Relaxed structures from a DFT study of an N dangling bond (backed by two Si and one Ga) near the interface of Si3N4 on the polar faces of GaN

They can include metastable forms and reference structures, such as a clean host or a free molecule. Learned potentials proposed many of the starting structures, and made any amorphous part.

A periodic cell (Ga75H20N146Si50, net moment 1 μB), relaxed in HSE06:
291
Lattice="11.4786 0 0 -0.4415 11.4701 0 -0.2932 -0.2245 23.9293" pbc="T T T"
H 7.259 10.3 0.024
N 10.162 1.23 0.448
N 0.03 6.63 0.538
N 9.183 4.404 0.683
N 6.996 1.965 0.818
N 3.841 2.713 0.836
N 0.763 3.566 0.835
N 6.131 4.98 0.758
N 2.169 8.859 0.841
N 10.542 9.637 0.794
N 4.306 11.088 0.776
N 1.689 0.433 0.864
N 3.057 5.778 0.886
N 8.307 7.359 0.929
N 5.268 8.08 0.902
N 7.421 10.403 1.013
Ga 8.742 2.5 1.255
Ga 9.235 10.973 1.324
Ga 0.406 1.682 1.363
Ga 5.693 3.174 1.41
Ga 10.952 4.876 1.413
Ga 4.755 6.262 1.417
Ga 1.781 7.031 1.368
Ga 10.137 7.841 1.352
Ga 0.844 10.184 1.401
Ga 6.532 0.27 1.451
Ga 3.379 0.902 1.457
Ga 2.584 4.083 1.466
Ga 7.846 5.563 1.454
Ga 3.919 9.34 1.499
Ga 7.002 8.616 1.565
N 0.36 1.745 3.342
N 8.802 2.508 3.273
N 10.971 4.837 3.336
N 10.11 7.85 3.315
N 9.224 10.941 3.304
N 6.537 0.198 3.405
N 3.481 0.951 3.409
N 5.657 3.265 3.372
N 2.574 4.003 3.41
N 7.879 5.554 3.377
N 4.82 6.321 3.388
N 1.695 7.095 3.356
N 3.914 9.369 3.418
N 0.82 10.127 3.373
N 7.007 8.616 3.469
Ga 1.688 0.456 3.992
Ga 10.097 1.241 3.996
Ga 7.017 1.999 3.958
Ga 3.905 2.737 4.032
Ga 0.806 3.514 4
Ga 9.215 4.272 3.981
Ga 6.107 5.034 4.021
Ga 3.028 5.81 3.981
Ga -0.048 6.605 4.018
Ga 8.356 7.338 4.018
Ga 2.126 8.866 4.03
Ga 10.535 9.65 3.982
Ga 7.461 10.431 4.012
Ga 5.233 8.087 4.062
Ga 4.349 11.161 4.063
N 7.014 1.992 5.933
N 9.221 4.282 5.932
N 3.027 5.811 5.949
N 10.536 9.653 5.941
N 1.697 0.463 5.969
N 10.101 1.229 5.958
N 3.908 2.746 5.984
N 0.815 3.516 5.956
N 6.121 5.04 5.963
N -0.06 6.59 5.965
N 8.35 7.351 5.959
N 5.232 8.103 5.997
N 2.137 8.882 5.98
N 7.461 10.42 5.963
N 4.35 11.165 6.009
Ga 6.569 0.214 6.605
Ga 3.454 0.97 6.632
Ga 0.387 1.737 6.628
Ga 8.772 2.499 6.585
Ga 5.68 3.251 6.591
Ga 2.583 4.03 6.601
Ga 10.986 4.796 6.59
Ga 7.891 5.56 6.563
Ga 4.789 6.306 6.601
Ga 1.718 7.091 6.597
Ga 10.11 7.886 6.608
Ga 7.011 8.631 6.581
Ga 3.901 9.378 6.622
Ga 0.813 10.158 6.63
Ga 9.224 10.917 6.614
N 8.771 2.505 8.536
N 5.674 3.249 8.544
N 11.002 4.801 8.54
N 7.888 5.576 8.499
N 4.794 6.298 8.549
N 1.725 7.098 8.54
N 7.004 8.635 8.523
N 6.56 0.202 8.57
N 3.461 0.971 8.597
N 0.401 1.734 8.602
N 2.587 4.026 8.562
N 10.118 7.917 8.557
N 3.901 9.368 8.566
N 0.823 10.159 8.605
N 9.225 10.915 8.569
Ga 9.215 4.312 9.122
Ga -0.048 6.611 9.143
Ga 8.344 7.364 9.123
Ga 5.245 8.089 9.145
Ga 10.095 1.228 9.204
Ga 7.005 1.994 9.18
Ga 3.909 2.764 9.217
Ga 0.839 3.524 9.241
Ga 6.138 5.029 9.156
Ga 3.02 5.809 9.201
Ga 2.138 8.868 9.23
Ga 7.463 10.403 9.198
Ga 4.338 11.146 9.189
Ga 1.715 0.45 9.291
Ga 10.549 9.694 9.309
N 9.208 4.357 11.041
N 8.353 7.389 11.037
N 10.078 1.244 11.132
N 7.004 1.987 11.145
N 6.151 4.998 11.107
N 3.012 5.81 11.147
N -0.053 6.645 11.061
N 5.253 8.053 11.083
N 3.91 2.769 11.187
N 0.835 3.541 11.233
N 2.153 8.843 11.188
N 7.448 10.398 11.157
N 4.311 11.1 11.154
N 1.743 0.437 11.293
N 10.56 9.76 11.334
Ga 6.537 0.188 11.693
Ga 8.796 2.575 11.679
Ga 10.964 4.879 11.656
Ga 7.885 5.635 11.714
Ga 4.805 6.257 11.705
Ga 10.099 7.914 11.739
Ga 7.009 8.598 11.703
Ga 3.517 0.979 11.816
Ga 0.351 1.726 11.847
Ga 5.687 3.24 11.787
Ga 1.677 7.059 11.82
Ga 3.936 9.274 11.759
Ga 2.6 4.066 11.925
Ga 0.926 10.104 12.029
Ga 9.13 11.024 11.982
H 0.215 1.538 13.387
N 6.131 0.083 13.549
H 3.927 1.199 13.507
N 8.951 2.97 13.523
N 10.796 5.197 13.589
N 8.083 5.785 13.628
N 5.005 6.1 13.602
N 10 7.809 13.631
N 6.982 8.289 13.598
N 1.399 7.127 13.742
N 8.938 0.058 13.795
N 2.935 4.268 13.803
N 4.061 8.677 13.752
N 5.553 3.148 13.867
H -0.027 4.525 14.014
N 1.577 9.813 13.973
H 6.521 3.357 14.127
Si 9.148 4.578 14.079
Si 8.407 7.423 14.152
Si 5.498 7.601 14.196
H 4.244 9.595 14.176
Si -0.221 6.829 14.267
Si 4.539 4.648 14.353
Si 5.386 1.322 14.527
H 0.44 2.638 14.462
Si 2.378 8.329 14.489
Si 8.883 1.634 14.564
Si 7.014 11.127 14.578
N 7.198 1.343 15.171
N 0.535 3.38 15.157
Si 2.157 3.89 15.27
Si 0.876 10.577 15.267
N 1.477 0.792 15.495
N 9.191 4.327 15.742
N 10.673 10.584 15.705
N 3.356 2.701 15.829
N 4.601 0.415 15.899
N 10.051 1.811 15.864
N 5.696 7.632 15.906
N 8.469 7.853 15.859
N 6.568 10.163 15.898
N -0.394 6.777 16.016
N 4.677 4.811 16.085
Si -0.17 0.75 16.246
Si 10.581 3.429 16.16
N 2.805 8.027 16.174
Si 2.962 1.151 16.291
H 9.067 5.124 16.35
N 1.933 5.232 16.403
Si 7.037 8.582 16.432
Si 9.809 7.585 16.9
Si 4.377 7.906 16.9
N 1.316 10.042 16.916
Si 5.257 10.844 16.898
Si 4.507 3.318 16.969
H 6.384 2.027 17.055
Si 3.427 5.377 17.204
Si 0.474 5.726 17.152
Si -0.344 10.188 17.317
N 4.256 9.551 17.529
N 11.046 4.187 17.604
Si 2.521 9.151 17.606
N 5.658 2.327 17.701
H 6.807 6.048 17.838
N 2.55 1.348 17.931
N -0.166 0.31 17.995
N 10.325 8.897 17.954
N 9.399 6.428 18.088
N 4.056 6.678 18.099
N 7.083 8.766 18.144
N 6.836 0.112 18.152
N 3.484 3.981 18.193
H 1.964 0.628 18.326
N 0.602 6.722 18.586
H 8.695 2.139 18.761
Si 7.928 5.986 18.791
Si 2.661 2.715 18.942
Si 7.362 10.355 18.87
Si 10.052 3.878 19.044
Si 5.886 1.262 19.143
N 9.637 2.199 19.128
N 8.348 4.42 19.333
N 2.109 8.83 19.337
Si 10.357 0.674 19.416
Si 10.564 6.503 19.374
N 8.969 10.662 19.5
Si 10.105 9.286 19.642
Si 6.5 8.118 19.71
Si 4.273 6.265 19.821
N 4.973 -0.083 19.947
Si 1.6 7.249 19.933
N 1.299 3.019 19.976
N 3.821 2.273 20.106
N 10.923 4.964 20.072
N 5.422 4.891 20.172
N 7.494 6.852 20.241
N 6.396 2.47 20.346
N 2.563 5.846 20.27
N 9.893 7.762 20.322
N 4.894 7.914 20.263
N 6.633 9.748 20.309
Si 7.105 4.039 20.431
N 2.135 0.307 20.508
Si 1.117 4.647 20.612
N -0.029 9.88 20.589
Si 1.716 10.05 20.575
Si 4.894 3.35 20.75
Si 3.769 0.716 20.797
Si 4.78 9.727 20.797
N 10.987 0.922 21.14
Si 1.127 1.588 21.057
H -0.385 10.694 21.105
N 0.693 7.349 21.545
Si 8.686 7.361 21.467
H 0.149 8.209 21.493
N 3.14 9.879 21.666
Si 7.259 10.082 21.909
N 8.369 0.268 22.157
N 7.361 4.29 22.169
N 0.768 4.82 22.321
N 8.19 8.73 22.318
N 4.517 3.619 22.408
N 9.54 6.016 22.361
N 5.529 10.138 22.396
H 7.569 0.807 22.502
N 4.073 0.929 22.471
Si 9.807 1.247 22.506
N 1.673 2.292 22.541
N 10.12 3.022 22.527
H 5.484 6.105 22.556
Si -0.172 6.226 22.641
Si 8.967 4.386 22.835
Si 5.784 4.71 22.935
Si 3.426 2.395 23.044
Si 0.377 3.344 23.043
Si 4.054 10.82 22.954
H 10.184 9.4 23.704
H 7.964 7.297 23.85
H 5.015 7.912 23.814
H 1.931 8.638 23.751

A periodic cell (Ga75H20N146Si50, net moment 1 μB), relaxed in HSE06:
291
Lattice="11.4786 0 0 -0.4415 11.4701 0 -0.2932 -0.2245 23.9293" pbc="T T T"
H 7.255 10.302 0.02
N 10.162 1.232 0.448
N 0.028 6.631 0.54
N 9.183 4.405 0.681
N 6.997 1.966 0.818
N 3.843 2.714 0.836
N 0.763 3.567 0.838
N 6.134 4.981 0.757
N 2.168 8.859 0.84
N 10.541 9.638 0.792
N 4.307 11.087 0.773
N 1.688 0.433 0.865
N 3.057 5.777 0.887
N 8.307 7.36 0.927
N 5.267 8.08 0.9
N 7.42 10.403 1.009
Ga 8.742 2.501 1.253
Ga 9.232 10.974 1.321
Ga 6.532 0.27 1.449
Ga 0.405 1.682 1.363
Ga 5.694 3.175 1.408
Ga 10.951 4.877 1.413
Ga 4.756 6.262 1.415
Ga 1.78 7.031 1.367
Ga 10.135 7.842 1.352
Ga 0.842 10.184 1.399
Ga 3.38 0.902 1.454
Ga 2.585 4.082 1.466
Ga 7.848 5.564 1.454
Ga 3.919 9.34 1.496
Ga 7.001 8.616 1.562
N 0.357 1.744 3.342
N 8.8 2.508 3.272
N 10.969 4.837 3.336
N 10.107 7.85 3.314
N 9.221 10.941 3.301
N 6.535 0.197 3.404
N 3.479 0.95 3.408
N 5.655 3.264 3.371
N 2.573 4.002 3.41
N 7.877 5.553 3.376
N 4.819 6.321 3.387
N 1.693 7.093 3.355
N 3.912 9.368 3.416
N 0.816 10.125 3.372
N 7.004 8.616 3.466
Ga 1.686 0.455 3.989
Ga 10.093 1.239 3.994
Ga 7.015 1.998 3.955
Ga 3.904 2.735 4.031
Ga 0.803 3.514 3.996
Ga 9.213 4.272 3.98
Ga 6.105 5.033 4.019
Ga 3.026 5.809 3.978
Ga -0.051 6.605 4.017
Ga 8.353 7.338 4.019
Ga 2.124 8.864 4.026
Ga 10.53 9.65 3.98
Ga 7.458 10.43 4.01
Ga 5.232 8.086 4.061
Ga 4.347 11.16 4.061
N 7.01 1.991 5.931
N 9.217 4.28 5.932
N 3.024 5.809 5.947
N 10.528 9.651 5.938
N 1.693 0.46 5.968
N 10.094 1.225 5.956
N 3.905 2.744 5.986
N 0.81 3.516 5.953
N 6.117 5.037 5.962
N -0.065 6.589 5.964
N 8.345 7.35 5.96
N 5.229 8.1 5.997
N 2.134 8.879 5.976
N 7.456 10.418 5.961
N 4.347 11.163 6.008
Ga 6.567 0.213 6.603
Ga 3.451 0.966 6.629
Ga 0.379 1.737 6.618
Ga 8.766 2.497 6.585
Ga 5.68 3.249 6.589
Ga 2.578 4.029 6.596
Ga 10.981 4.795 6.589
Ga 7.887 5.558 6.564
Ga 4.787 6.303 6.601
Ga 1.714 7.088 6.594
Ga 10.104 7.884 6.607
Ga 7.007 8.631 6.585
Ga 3.897 9.374 6.619
Ga 0.806 10.151 6.62
Ga 9.216 10.914 6.617
N 8.763 2.503 8.535
N 5.673 3.245 8.543
N 10.997 4.798 8.539
N 7.882 5.572 8.5
N 4.791 6.292 8.549
N 1.721 7.095 8.537
N 6.999 8.637 8.528
N 6.556 0.203 8.566
N 3.455 0.965 8.604
N 0.388 1.735 8.591
N 2.58 4.024 8.558
N 10.11 7.913 8.555
N 3.896 9.364 8.564
N 0.81 10.147 8.593
N 9.212 10.912 8.574
Ga 9.209 4.308 9.126
Ga -0.054 6.609 9.14
Ga 8.337 7.361 9.126
Ga 5.241 8.084 9.146
Ga 10.084 1.226 9.204
Ga 7.002 1.989 9.191
Ga 3.907 2.768 9.197
Ga 0.832 3.521 9.237
Ga 6.136 5.025 9.161
Ga 3.016 5.808 9.199
Ga 2.132 8.865 9.226
Ga 7.448 10.406 9.217
Ga 4.347 11.137 9.181
Ga 1.688 0.44 9.255
Ga 10.536 9.689 9.31
N 9.204 4.353 11.043
N 8.345 7.384 11.038
N 10.07 1.24 11.127
N 6.146 4.988 11.113
N 3.009 5.804 11.145
N -0.055 6.643 11.057
N 5.246 8.047 11.081
N 7.005 1.984 11.153
N 3.907 2.76 11.18
N 0.832 3.534 11.231
N 2.148 8.841 11.184
N 7.417 10.406 11.178
N 4.313 11.093 11.155
N 1.706 0.42 11.26
N 10.545 9.757 11.333
Ga 3.478 0.958 11.647
Ga 8.796 2.57 11.696
Ga 10.96 4.878 11.655
Ga 7.882 5.629 11.725
Ga 4.803 6.252 11.707
Ga 10.092 7.908 11.737
Ga 7.003 8.596 11.71
Ga 6.52 0.202 11.774
Ga 0.334 1.723 11.842
Ga 5.691 3.227 11.794
Ga 1.675 7.055 11.818
Ga 3.931 9.265 11.762
Ga 2.594 4.064 11.923
Ga 0.909 10.089 12.026
Ga 9.107 11.025 11.995
H 0.239 1.518 13.384
H 3.711 1.198 13.528
N 9.01 2.967 13.531
N 6.075 0.224 13.623
N 10.815 5.205 13.585
N 8.098 5.771 13.637
N 5.012 6.09 13.602
N 10.005 7.807 13.628
N 6.984 8.253 13.587
N 1.409 7.13 13.739
N 4.068 8.673 13.746
N 8.909 0.095 13.777
N 2.959 4.256 13.793
N 5.499 3.088 13.873
H -0.002 4.535 14.005
N 1.581 9.816 13.968
Si 9.174 4.575 14.087
H 6.472 3.162 14.184
Si 8.411 7.416 14.15
Si 5.507 7.592 14.193
H 4.271 9.589 14.167
Si 4.561 4.637 14.348
Si -0.212 6.834 14.264
Si 4.991 1.289 14.416
H 0.474 2.638 14.468
Si 2.39 8.332 14.486
Si 8.995 1.643 14.598
Si 6.97 11.306 14.633
N 0.572 3.401 15.139
Si 2.186 3.897 15.261
Si 0.884 10.57 15.27
N 7.451 1.423 15.413
N 1.487 0.786 15.509
N 9.246 4.334 15.748
N 10.682 10.584 15.717
N 3.38 2.666 15.807
N 4.535 0.383 15.91
N 10.15 1.828 15.887
N 5.705 7.643 15.901
N 8.475 7.871 15.852
N 6.537 10.196 15.862
N -0.379 6.788 16.015
N 4.69 4.791 16.078
Si 10.64 3.448 16.166
N 2.816 8.029 16.171
Si -0.128 0.741 16.279
Si 2.939 1.14 16.339
H 9.103 5.121 16.364
N 1.957 5.239 16.394
Si 7.04 8.621 16.402
Si 9.81 7.588 16.894
Si 4.389 7.908 16.899
N 1.327 10.035 16.916
Si 5.244 10.841 16.89
H 6.368 2.001 17.011
Si 4.523 3.3 16.965
Si 3.449 5.372 17.198
Si 0.498 5.741 17.151
Si -0.332 10.171 17.323
N 4.261 9.545 17.542
N 11.088 4.2 17.613
Si 2.53 9.145 17.61
N 5.657 2.296 17.687
H 6.817 6.044 17.827
N -0.14 0.29 18.018
N 2.512 1.369 17.958
N 10.329 8.89 17.96
N 6.837 0.104 18.146
N 9.407 6.425 18.079
N 4.072 6.673 18.094
N 7.088 8.779 18.125
N 3.49 3.97 18.177
H 1.896 0.669 18.345
N 0.614 6.73 18.588
H 8.758 2.135 18.652
Si 7.935 5.984 18.782
Si 7.368 10.357 18.863
Si 2.658 2.734 18.959
Si 10.071 3.882 19.044
Si 5.903 1.258 19.131
N 9.659 2.199 19.116
N 8.361 4.42 19.328
N 2.114 8.832 19.34
Si 10.367 0.672 19.423
Si 10.571 6.509 19.367
N 8.973 10.664 19.501
Si 10.108 9.288 19.646
Si 6.505 8.123 19.691
Si 4.283 6.268 19.82
N 4.976 -0.074 19.943
Si 1.607 7.252 19.938
N 1.293 3.03 19.986
N 3.808 2.288 20.124
N 10.928 4.974 20.076
N 5.428 4.892 20.168
N 7.499 6.857 20.227
N 6.397 2.471 20.336
N 2.571 5.849 20.27
N 9.898 7.762 20.321
N 4.9 7.918 20.254
N 6.638 9.749 20.301
Si 7.114 4.035 20.423
N 2.138 0.311 20.517
Si 1.119 4.656 20.619
N -0.025 9.879 20.596
Si 1.72 10.054 20.578
Si 3.773 0.724 20.796
Si 4.901 3.352 20.75
Si 4.785 9.732 20.791
N 10.99 0.926 21.144
Si 1.131 1.592 21.064
H -0.38 10.692 21.112
N 0.698 7.351 21.549
Si 8.686 7.361 21.46
H 0.155 8.212 21.495
N 3.146 9.88 21.664
Si 7.263 10.083 21.902
N 8.372 0.269 22.155
N 7.366 4.287 22.163
N 0.77 4.825 22.327
N 8.193 8.73 22.313
N 4.526 3.621 22.41
N 9.54 6.018 22.36
N 5.535 10.141 22.39
H 7.571 0.806 22.5
N 4.079 0.931 22.471
Si 9.808 1.249 22.506
N 1.678 2.296 22.546
N 10.124 3.024 22.527
H 5.496 6.107 22.555
Si -0.173 6.23 22.642
Si 8.97 4.387 22.833
Si 5.792 4.71 22.933
Si 4.059 10.821 22.95
Si 3.432 2.398 23.043
Si 0.38 3.347 23.045
H 1.929 8.638 23.75
H 10.183 9.399 23.703
H 7.965 7.296 23.848
H 5.014 7.911 23.812
